At the HSE06 (partly with r2SCAN force constants) + T-matrix and Boltzmann transport level, a chromium substitutional on gallium (CrGa) in rhombohedral ZnInGaO4 (indium gallium zinc oxide) in R3m (ordered cell, q = +1, 2 unpaired spins, no phonon-electron scattering, isotropic average) (remark: the same calculation in r2SCAN missed its lab check on dopants that give free carriers; the defect's scattering is probably a little low; leaves out scattering by the defect's spin or reorientation; the real, disordered material conducts heat much less well) shows a lattice thermal conductivity at 300 K (1e17 defects/cm³) of 25.4 W/(m K), a lattice thermal conductivity at 300 K (1e18 defects/cm³) of 25.4 W/(m K), a lattice thermal conductivity at 300 K (1e19 defects/cm³) of 25.3 W/(m K), a lattice thermal conductivity at 300 K (1e20 defects/cm³) of 24.4 W/(m K) and a lattice thermal conductivity at 300 K (1e21 defects/cm³) of 19.5 W/(m K).

At the r2SCAN+rVV10 level, the band of the antisymmetric Si-O stretch of O bonded to two Si (mixed with the Si-O stretch of OH bonded to Si; the lower in wavenumber of 2 such; one mode per cell) at the reacting site after the step O-H* + O-SiMe2(NMe2)* → (O)2SiMe2* + HNMe2 (earlier: SiMe2(NMe2)2 binds at O-H and loses NMe2 as HNMe2) on amorphous SiO2 with 4.1 OH/nm² (cell area 1.5 nm²) (remark: such values missed their lab check in r2SCAN+rVV10; one small patch, and a learned potential made the glass; the product may have lower forms) shows a harmonic wavenumber of 950 cm-1 and a harmonic wavenumber with D in place of H of 954 cm-1.